Simulation summary

When interfacial H in the Mo(110)/two-layer graphene coincidence supercell (one solute atom per 1.12 nm², matched at 16:22 surface cells, rotated by 6.2°, graphene strained by -0.1% and -2.6%) is calculated with r2SCAN+rVV10 (remark: not checked against measurements; an idealized interface, with no sites tried inside the graphene), the free-surface segregation energy from an interstitial site in bulk Mo (negative if bound) (solute on the graphene fracture surface) is 0.68 eV.